A surface Ni atom (bonded to 4 Si, and to Cl of the adsorbate; 0.1 Å above the adsorbate-free surface's top heavy atom) beside reacted PCl3 (split into Cl2P (on Ni and Si) and Cl (on Si)) on bare NiSi (010) substrate (Pnma axes, b < a, c) (coverage 0.89 per nm²) was studied in r2SCAN ΔSCF on r2SCAN+rVV10 geometries (remark: its lab check passed, but had no case like this; the thin slab distorts; the surface is metastable, as it has a lower form; other products may be lower), where its core-level Ni 2p3/2 binding-energy shift (relative to the substrate's own line) equals -0.89 eV, its initial-state part of the Ni 2p3/2 shift (relative to the substrate's own line) equals -0.88 eV and its final-state (screening) part of the Ni 2p3/2 shift (relative to the substrate's own line) equals -0.01 eV.